First-principles data

| formula | symmetry | method | remark | magnetic moment [μ_B/atom] |
|---|---|---|---|---|
| In3IrSc4 | Im-3m, #229 | r²SCAN | - | 0.00 |
| Hf5Sb2SnZn | Cmcm, #63 | r²SCAN | - | 0.00 |
| Au2Mn3Pd3 | Cmmm, #65 | r²SCAN | the magnetic order is undecided | 0.63 |
| BaHfO6SnSr | F-43m, #216 | r2SCAN+rVV10 | - | 0.00 |